Calculated properties

We ran PBE+U on CuMnZr2F11 [C2/m] and found that its average volume per atom is 15.0 Å3/atom.

When HfZrGeSiO8 [I-4] (+1.6% biaxial strain in the (001) plane, other dimensions held) is calculated with DFT (PBE), the computed minimum direct band gap is 3.950 eV.